cubic Ba4Sr4SiGe3 (No. 215) / r2SCAN-L (remark: doubtful: it includes the strain energy of another functional's geometry) / BaSrSi–BaSrGe mixing energy (F-43m endmembers as reference) -0.094 meV atom⁻¹
cubic Ba4Sr4Si3Ge (No. 215) / TPSSh (remark: doubtful: it includes the strain energy of another functional's geometry) / BaSrSi–BaSrGe mixing energy (F-43m endmembers as reference) 0.062 meV atom⁻¹
tetragonal Ba2Sr2SiGe (No. 115) / HSE06 hybrid DFT / BaSrSi–BaSrGe mixing energy (F-43m endmembers as reference) 0.102 meV atom⁻¹